DFT results

- a-InGaZnO<sub>4</sub> (cooling rate 3 K/ps), O atom (bonded to 1 In and 3 Zn at 1.90 to 2.39 Å), defect-free, melt-quenched sample 1: DFT-r2SCAN (remark: such values missed their lab check; a learned potential made the glass; the sign means little, as η is near 1) ¹⁷O quadrupolar coupling constant C_Q 3.39 MHz, η<sub>Q</sub> 0.99